DFT results

formula	symmetry	system	method	remark	cell volume per atom [Å^3/atom]
HfFe4Al8	I4/mmm	-	PET-OMat-S (machine-learned potential)	-	14.0
trigonal NbW2S5Se	P3m1	-	r²SCAN+rVV10	-	18.9
tetragonal ZrMnPt2 intermetallic	I-4m2	FM configuration	DFT-LDA	-	15.4
Fe6Al2N	P4/mmm	-	r2SCAN meta-GGA	doubtful	11.5
tetragonal Ga3NAs2	I-4m2	-	DFT (PBEsol)	-	18.3
orthorhombic Fe5Co6Pb intermetallic	Immm	-	MACE-MPA-0 (machine-learned potential)	-	12.5
orthorhombic Mn3AlB4 (manganese aluminum boride)	Pmmm	-1% biaxial strain parallel to (001)	r²SCAN+rVV10	doubtful	8.7
tetragonal Zr4NO	I41md	-	DFT (PBEsol)	-	15.7
VGa4	Im-3m	-	MACE-MPA-0 (machine-learned potential)	-	19.1
triclinic NbV3O10 (niobium vanadium oxide)	P1	at a pressure of 3 GPa	DFT (PBEsol)	-	12.1
trigonal Ni7Ge2Si2	P3m1	at a pressure of 3 GPa	DFT (PBEsol)	-	11.5
orthorhombic Fe3Pt2PdNi6 intermetallic	Pmm2	-	DFT (PBEsol)	-	11.9
cubic TaCu intermetallic	Pm-3m	-	EAM (force field)	-	14.5
triclinic C16H16N2S4	P-1	at a pressure of 4 GPa	r²SCAN+D3(BJ)-ATM	-	8.8
tetragonal Ti5WNi4 intermetallic	P4/mmm	-	MACE-MPA-0 (machine-learned potential)	-	14.1
NbCuNi	Pma2	-	MACE-MPA-0 (machine-learned potential)	-	13.5